Computed values

vacant O site near the boundary between non-crystalline La2O3 and non-crystalline HfO2, with the Fermi level at the a-La2O3 VBM and O2 molecules as reference state, 0.5 Å into a-La2O3 from interface 1, bonds to 1 hafnium and 3 lanthanum / HSE06 (remark: one site in one model; a lower structure may be missing; not checked against measurements) / formation energy (charge +2) -0.61 eV
Ni2Si in Pnma, Nb on Si's site, rich limits set by the pure elements or spontaneous vacancies, ignoring other compounds / r²SCAN (remark: not checked against measurements) / solution energy (Ni-rich, Nb from bulk Nb) 0.28 eV / solution energy (Si-rich, Nb from bulk Nb) 1.86 eV
substrate-free HfO2 film with a thickness of 6 cation layers, cut parallel to the (001) plane of the polar Pca21 crystal, polar axis c, 1×2 cell, with 2 × (OH⁻ added on the positive face and H⁺ added on the negative face), doped with 2 N for O and 1 O vacancy per 52 Å² cell, dopants in the middle layers / LDA on r²SCAN+rVV10 geometries (remark: not checked against measurements; the doped film is only metastable; includes a rearrangement of a face; sensitive to the arrangement of H; its sign can depend on which middle layer the dopants took) / change on doping in the vacuum-level step (polarization's positive face minus polarization's negative face) -0.30 eV
equilibrium between [Hg(H2O)6]²⁺ + C10H12N2O8⁴⁻ and [Hg(C10H12N2O8)(H2O)]²⁻ + 5 H2O in water, ligand, in any protonation state: ethylenediaminetetraacetate / ωB97M-V/C-PCM//B3LYP-D4 with no outer waters (remark: the same calculation in ωB97M-V/SMD missed its lab check) / log10 of the binding constant at 25 °C 57.1
As1 Ga1, Os_Ga, charge 0, spin 1/2, about C3v symmetry, nucleus: Os with 4 As at 2.38 to 2.40 Å, part of the defect and with the most spin / PBEsol on HSE06 geometries (remark: transition-metal guests' couplings missed their lab check; sensitive to the k-mesh; the orbital term is left out, and may be large; the isotropic part lacks core polarization) / axial ¹⁸⁹Os hyperfine coupling b (A∥ = a + 2b) 69.2 MHz
near-interfacial oxygen vacancy in the Al2O3/Ge(001) system, 6.0 Å into the amorphous Al2O3 from interface 1, the upper (001) face of Ge against Al2O3, total charge +1, reaction: H in the O vacancy → the vacancy + H on a nearby anion / r²SCAN + transition-state theory with a kT/h prefactor (remark: one path at one site in one model; a route with other bond changes is lower; not checked against measurements) / log10 of the zero-point-corrected forward rate per second (at 125 °C) -24.9 / log10 of the zero-point-corrected forward rate per second (at 400 °C) -9.2 / log10 of the zero-point-corrected reverse rate per second (at 125 °C) 4.2 / log10 of the zero-point-corrected reverse rate per second (at 400 °C) 8.0
hexagonal La2O3 in P-3m1, C on O's site, net spin 1 μB at charge +1 and 2 μB at charge 0, in a metastable form at charge +1 / HSE06 (remark: one charge is never the lowest (negative U); a lower electronic state was found; such values missed their lab check) / relaxation energy (charge +1, from the geometry of charge 0) 0.75 eV / Huang Rhys factor (charge +1, from the geometry of charge 0) 24 / effective phonon energy (charge +1, along the +1/0 configuration coordinate) 23 meV / relaxation energy (charge 0, from the geometry of charge +1) 0.78 eV / Huang Rhys factor (charge 0, from the geometry of charge +1) 25 / effective phonon energy (charge 0, along the +1/0 configuration coordinate) 24 meV
the gas-phase abstraction Sn(CH3)4 + NH2 → Sn(CH2)(CH3)3 + NH3 / ωB97X-D3(BJ) / Hirshfeld charge on the Sn in the first product 0.51 e / N-H distance (new bond in the second product) 1.01 Å / N-H Mayer bond order (new bond in the second product) 1.00 / Hirshfeld charge on the N in the second product -0.33 e
Ru(acac)2(CO)2* → Ru(acac)(CO)2* + acac* on Ru(0001)/B (23.9 B per nm²), 1.59 nm² cell, acac: acetylacetonate / harmonic transition-state theory on optB88-vdW//rev-vdW-DF2 (remark: the same calculation in rev-vdW-DF2 missed its lab check on clean surfaces' barriers; the surface itself rearranges; the search may have missed a lower arrangement of the layer; only an estimate, as no saddle converged; may be too fast, as any rise to the separated fragments isn't counted) / log10 of the forward rate constant in s⁻¹ (200 °C) -7.1 / log10 of the forward rate constant in s⁻¹ (300 °C) -3.7 / log10 of the forward rate constant in s⁻¹ (400 °C) -1.3 / log10 of the reaction probability per collision from the gas (300 °C) -7.0
hydroxylated α-cristobalite SiO2(101) (single silanols, 4.9 OH/nm²), band of the Si-O stretch of OH bonded to Si (mixed with the bend of OH bonded to Si; motion of the slab's own bonds; 8 modes per cell) at the reacting site before the step O-H* + HfCl4 → O-HfCl3* + HCl, cell covering 1.6 square nanometres / PBEsol / mean length of the stretching bonds 1.641 Å
clean Au(111), reaction WCl5 → WCl4* + Cl* (dissociative adsorption), cell cross-section 1.16 nm² parallel to the surface / RPBE//r²SCAN+rVV10 (remark: r2SCAN+rVV10 missed its lab check on barriers) / activation barrier (from the adsorbed state) 0.64 eV / transition-state energy (relative to the separated reactants) 1.68 eV / reverse barrier 0.32 eV / overall barrier (largest rise from any state to a later one) 1.68 eV
Pt on Pd's site in amorphous Pd80Si20, mean over sites / PBEsol on r²SCAN geometries (remark: the same calculation in r2SCAN missed its lab check; a learned potential made the glass; sites were chosen for an easy hop of the host's atom) / activation energy of the vacancy hop relative to Pd's own (barrier difference less binding) 0.05 eV
Si(110) with H termination away from the reaction site, reaction SiH2Cl2(g) → SiH2Cl* + Cl* (dissociative adsorption) at two top atoms that face each other across a trough (bare Si and bare Si), cell cross-section 1.25 nm² parallel to the surface / rev-vdW-DF2//r²SCAN+rVV10 (remark: r2SCAN+rVV10 missed its lab check on barriers; a lower path may exist) / activation barrier (from the adsorbed state) 0.17 eV / transition-state energy (relative to the separated reactants) -0.13 eV / reverse barrier 2.22 eV / overall barrier (largest rise from any state to a later one) 0.17 eV
amorphous oxide of In and Ga in the atomic ratio 2:1, In atom (bonded to 5 O at 2.08 to 2.46 Å), sample 4, generated by quenching, no defect introduced / r²SCAN (remark: such values missed their lab check, which had only other elements; a learned potential made the glass) / quadrupole coupling C_Q of ¹¹⁵In -190 MHz / field-gradient asymmetry η 0.04
amorphous oxide of In and Ga in the atomic ratio 1:5, O atom (neighbours Ga at 1.84 Å (which has 4 O), Ga at 1.85 Å (4 O), Ga at 1.97 Å (5 O); 2.57 Å from the defect) at an O vacancy holding one H (charge +1; as H on metal; the missing O was bonded to 3 Ga; nearest metals Ga at 2.0 Å, Ga at 2.1 Å, Ga at 2.2 Å, In at 3.5 Å and In at 3.7 Å) / LAK on r²SCAN geometries (remark: such values missed their lab check; a learned potential made the glass) / quadrupole coupling C_Q of ¹⁷O 5.60 MHz / field-gradient asymmetry η 0.82
bare cubic TaN(100), distorted, Cl atom (bonded to Ta of the surface; one of 2 alike) of reacted SOCl2 (split into OS (on Ta) and 2 × Cl (on Ta)), coverage 0.65 per nm² / RPBE ΔSCF on r²SCAN+rVV10 geometries (remark: its lab check passed, but had no case like this; the thin slab distorts; the surface is metastable, as it has a lower form; the slab is probably too thin, so it may be 0.4 eV off; other products may be lower) / core-level Cl 2p3/2 binding energy (from the Fermi level, calibrated to one measured line) 198.33 eV